Calculated properties

Q: What does r²SCAN give for VMoGeSi3 [Amm2]?
A: The cell volume per atom is 13.4 A^3/atom.

Task: estimate the PET-OMat-S (machine-learned potential) result for trigonal ZnCdS2 [P3m1] (-4.5% isotropic strain within the (0001) plane).
Answer: cell volume per atom 21.7 A^3/atom